selenium-doped silicon (Fd-3m) with a substitutional dopant concentration of 7.7×10²⁰ cm⁻³ (1.56 at.%) (periodic dopants in the neutral charge state, lattice vectors of the r2SCAN-relaxed undoped host) was studied in r²SCAN, where its mean linear lattice strain if the cell were freed equals 0.100 % and its linear lattice strain per dopant density equals 1.30 Å³.
tetragonal (P42/nmc) ZrO2 with La on 3.12% of the cation sites, Sc on 3.12% of the cation sites and compensating vacancies on 1.56% of the O sites (stress-free, one quasi-random Zr30LaScO63 cell) was studied in PBEsol (remark: the same calculation in r2SCAN+rVV10 missed its lab check), where its mean static permittivity (at fixed strain) equals 48.9, its lowest principal static permittivity (at fixed strain) equals 21.9, its middle principal static permittivity (at fixed strain) equals 61.1 and its highest principal static permittivity (at fixed strain) equals 63.6.
Within HSE06, a defect pair of substitutional Au and an interstitial vanadium atom in Si (lowest-energy structure taken separately for each charge) is found to have a change in formation energy at a hydrostatic volume change of -1.5% (charge -1, Fermi level at the valence band top) of 87 meV, a change in formation energy at a hydrostatic volume change of +1.5% (charge -1, Fermi level at the valence band top) of -85 meV, a change in formation energy at -2% biaxial strain in the (001) plane in the most favourable orientation (charge -1, Fermi level at the valence band top) of 35 meV, a change in formation energy at +2% biaxial strain in the (001) plane in the most favourable orientation (charge -1, Fermi level at the valence band top) of -325 meV, a change in formation energy at -1% strain under uniaxial stress along [110] in the most favourable orientation (charge -1, Fermi level at the valence band top) of -68 meV and a change in formation energy at +1% strain under uniaxial stress along [110] in the most favourable orientation (charge -1, Fermi level at the valence band top) of -99 meV.
Within r²SCAN, an O atom (bonded to 4 Zn; 4.00 Å from the defect) at interstitial H (charge +1; as a hydroxyl; nearest metals Zn at 2.4 Å, Ga at 2.5 Å, Zn at 2.6 Å, Zn at 2.6 Å and Zn at 2.8 Å) in amorphous gallium zinc oxide with an atomic Ga:Zn ratio of 1:5 (remark: such values missed their lab check; a learned potential made the glass; includes a lasting rearrangement of the glass) is found to have a quadrupole coupling C_Q of ¹⁷O of -1.81 MHz and a field-gradient asymmetry η of 0.53.
A Si dangling bond (backed by two Si and one Ge, a centre of the Pb family) near the interface of SiO2 on pseudomorphic Si0.5Ge0.5(001) with the in-plane lattice constant of Si (0.9 Å into the Si0.5Ge0.5 from interface 1, total charge 0, reaction: Si-H → H in one of that atom's back bonds) was studied in r²SCAN (remark: one path at one site in one model; the same calculation in HSE06 missed its lab check), where its forward barrier equals 1.69 eV, its reverse barrier equals 0.07 eV and its reaction energy (final less initial state) equals 1.62 eV.
A periodically ordered alloy containing 1 N_P per 8 P lattice sites in indium phosphide (InP) (F-43m, cubic) (neutral In8P7N supercell, space group F-43m, (111)[11-2] shear, all other stress components relaxed) was studied in r²SCAN, where its distance between the In-P neighbours that the load stretches most (at 17.5% shear strain) equals 2.635 Å, its distance between the In-P neighbours that the load stretches most (at 21% shear strain) equals 2.652 Å, its distance between the In-P neighbours that the load stretches most (at 24.5% shear strain) equals 2.670 Å, its distance between the In-P neighbours that the load stretches most (at 28% shear strain) equals 2.692 Å, its distance between the In-P neighbours that the load stretches most (at 31.5% shear strain) equals 2.715 Å and its distance between the In-P neighbours that the load stretches most (at 33.2% shear strain) equals 2.729 Å.
An O atom (bonded to 1 In, 1 Ga and 1 Zn; 3.06 Å from the defect) (the higher in coupling of 2 such) at an O vacancy holding one H (charge -1; as H on metal; the missing O was bonded to 2 In and 2 Zn; nearest metals Zn at 1.8 Å, Zn at 2.0 Å, In at 2.1 Å, In at 2.6 Å and Zn at 3.8 Å) in amorphous-phase InGaZnO4 was studied in HSE06 on r2SCAN geometries (remark: such values missed their lab check; a learned potential made the glass; it may ionize in a larger cell; metals trap two of the electrons, and in HSE06 such forms are almost never as stable as charge +1), where its quadrupole coupling C_Q of ¹⁷O equals 5.35 MHz.
Within ωB97M-V/C-PCM//B3LYP-D4, the aqueous cleavage of the Ge-N bond of GeF3-NH2 (a cluster model of the oxidised surface of a nitride of Ge) by OH⁻ (3 further explicit waters, etchant at 1 mol/L, associative path) (remark: this method missed its lab check; the change with temperature is unreliable) is found to have a log10 of the Eyring rate per bond in s⁻¹ (80 °C, 1 mol/L of etchant) of 6.3.
An O atom (of a hydroxyl; neighbours Ga at 1.93 Å (which has 4 O), Ga at 2.17 Å (5 O); H at 0.971 Å; 0.97 Å from the defect) at interstitial H (charge +1; as a hydroxyl; nearest metals Ga at 2.4 Å, Ga at 2.7 Å, Ga at 2.7 Å, Ga at 3.4 Å and In at 3.5 Å) in amorphous In-Ga-Zn oxide (In:Ga:Zn = 2:3:1) was studied in HSE06 on r2SCAN geometries (remark: such values missed their lab check; a learned potential made the glass), where its quadrupole coupling C_Q of ¹⁷O equals -5.78 MHz and its field-gradient asymmetry η equals 0.58.
Within r2SCAN+rVV10, an Al atom (in C4H10AlO; bonded to O and C, and to 2 N of the surface) of reacted AlMe2(OiPr) (split into C4H10AlO (on Al and N) and CH3 (on Al)) on clean AlN(10-10) (areal coverage of 0.59 per square nanometer) (remark: other products may be lower) is found to have a bond length Al-O of 1.88 Å, a bond length Al-C of 1.94 Å, a shortest bond length Al-N (to the surface) of 1.89 Å, a longest bond length Al-N (to the surface) of 2.15 Å and a height above the adsorbate-free surface's top heavy atom of 1.4 Å.
Within TASK on r2SCAN+rVV10 geometries, a shorted parallel-plate capacitor made of (0001)-oriented WZ Al0.86Sc0.14N and (111)-oriented, nitrogen-terminated NbN electrodes (8-cation-layer film, minority cations ordered in zigzag chains, rocksalt NbN electrodes strained to the film lattice, monodomain) (remark: not checked against measurements; an electrode reconstructed; an interface reacted) is found to have an out-of-plane electric field in the film (negative if it opposes the polarization) of -3.3 MV/cm.
Within r²SCAN, As on Ga's site next to Zn on Ga's site in zinc-blende GaAs (F-43m) (charge -1, atom: As with 4 As at 2.53 to 2.61 Å, part of the defect) is found to have a Bader charge of As (ground state) of 0.21 e and a change in the Bader charge of As (from the perfect crystal) of 0.88 e.